We ran HSE06 hybrid DFT on HgO4Re in P-1, no. 2 and found that its calculated E_g is 3.31 eV.
When KS2U in R-3m, no. 166 is calculated with the Hubbard-I limit (on PBEsol, with multiplets scaled as the lanthanides' are), the f-ion oxidation state (Hubbard-I) is 3 and the valence-band-to-f charge-transfer energy in the Hubbard-I approximation is 5.4 eV.
We ran r2SCAN+rVV10 on ordered MgTe0.25Se0.75 in R3m, no. 160 and found that its average volume per atom is 27.8 Å^3/atom.
When Au3Hf2Pt2Sc3Sn5 in Imm2, no. 44 is calculated with HSE06 hybrid DFT, the average volume per atom is 21.9 Å^3/atom.
When AlNi4Si3 in R3, no. 146 is calculated with r2SCAN meta-GGA, the mass density is 6.40 g/cm3, the formation energy with respect to competing phases is 39 meV atom⁻¹, the cohesive energy of the solid is 5.01 eV atom⁻¹ and the N(E_F) is 0.24 per eV per atom.
When Li2Pd3 in P63/mmc, no. 194 is calculated with r2SCAN meta-GGA, the heat of formation is -0.33 eV atom⁻¹.
When C3Si in P63mc, no. 186 is calculated with r2SCAN meta-GGA, the maximum thickness-mode coupling k_t² for longitudinal bulk acoustic waves is 0.0 %, the maximum longitudinal piezoelectric strain coefficient is 1.3 pC/N, the e_33,max is 0.12 C m⁻², the max. clamped-film piezoelectric constant e31,f is 0.20 C m⁻², the maximum longitudinal piezoelectric voltage coefficient is 18.4 mV m/N and the highest thin-film figure of merit for energy harvesting (e31,f²/ε) is 0.6 GPa.
When AuBa2Pd2 in Cmce, no. 64 is calculated with r2SCAN meta-GGA, the G is 16 GPa and the E is 44 GPa.
When NiPt3S4 in P42/m (temperature: 300) is calculated with Boltzmann equation in PET-MAD, on a structure that the potential relaxed and DFT didn't, the direction-averaged lattice thermal conductivity at 300 K from the phonon BTE with a machine-learning interatomic potential is 32.06 W m-1 K-1, the highest principal lattice thermal conductivity at 300 K from the Peierls–Boltzmann equation with a machine-learned force field is 34.33 W m-1 K-1, the κ_L along the lowest-κ direction at 300 K (MLIP, BTE) is 27.51 W m-1 K-1, the ratio of largest to smallest principal lattice thermal conductivity at 300 K from the phonon Boltzmann equation with a machine-learnt potential is 1.25, the directionally averaged lattice thermal conductivity κ_L of the isotopically pure crystal at 300 K from the phonon BTE with an ML potential is 33.36 W m-1 K-1 and the mode-averaged relative phonon linewidth ⟨Γ/ω⟩ (MLFF + BTE, 300 K) is 0.22 %.
We ran r2SCAN meta-GGA on GeV in P213, no. 198 and found that its G is 79 GPa and its E is 204 GPa.
We ran r2SCAN, with independent particles on AsY in P63/mmc, no. 194 and found that its 365 nm k value of the film is 1.59 and its film RI at 365 nm is 2.84.
When ReSc2Tc3 (10-10) in P63/mmc, no. 194 is calculated with r2SCAN meta-GGA, the WF is 3.64 eV.
We ran strained cells' levels (r2SCAN, without spin-orbit coupling) on LiAuGa2Te4 in I-4 and found that its conduction-band deformation potential is 5.8 eV.
We ran an optimally tuned hybrid (PBE-based) on HfSnO4 in P21212 and found that its tuned short-range exact-exchange admixture is 25.5 % and its quadratic spread of the Wannier function used to tune the functional is 0.95 Å².
We ran r2SCAN+rVV10 on AsCsK2 in Fm-3m, no. 225 and found that its mass density is 3.47 g/cm3, its formation energy with respect to competing phases is -8 meV atom⁻¹ and its cohesive energy of the solid is 1.90 eV atom⁻¹.
When Nb2Zr in P-3m1, no. 164 is calculated with r2SCAN+rVV10, the average volume per atom is 19.4 Å^3/atom.